{"compound": "SnSi4C", "space_group": "#8", "method": "DFT (PBE)", "lattice parameter a [Å]": 10.32, "cell length b [Å]": 3.716, "unit-cell parameter c [Å]": 12.52, "D_calc [g/cm³]": 3.363, "mean nearest-neighbour (NN) spacing [Å]": 2.144, "lattice angle β of the conventional cell [deg]": 90.55}
{"compound": "Si2CGe", "space_group": "R3m", "method": "DFT (PBE)", "lattice parameter a [Å]": 3.459, "unit-cell parameter c [Å]": 17.95, "D_calc [g/cm³]": 3.772, "mean nearest-neighbour (NN) spacing [Å]": 2.050, "distance from silicon to the closest atom in its first coordination shell [Å]": 1.918, "longest Si bond length in the first coordination shell [Å]": 2.068}